{"formula": "RaBe2P2 (1 0 0) surface", "sg": "I4/mmm", "case": "7.5 Å film", "xc": "PET-MAD-S 1.6 (machine-learned potential)", "surface energy [J/m^2]": 0.7}
{"formula": "ordered Sn1.5GeSi0.5N4", "sg": "R3m", "xc": "HSEsol", "calculated maximum gap around the Fermi energy [eV]": 1.927, "calculated HOMO-LUMO energy gap ΔE_HL [eV]": 1.927}